Simulation summary

r²SCAN gives Ca8In2SiN4 [No. 72] an electron effective mass for density of states calculations of 1.4 mₑ, an effective density of states for electrons at T = 300 K of 4e+19 cm^-3, an energy of the next conduction band above the lowest one of 0.04 eV, an effective mass (holes) of 0.33 mₑ, a DOS effective mass m*_DOS (holes) of 0.43 mₑ and an effective density of states at the valence band edge at 300 K of 7e+18 cm^-3.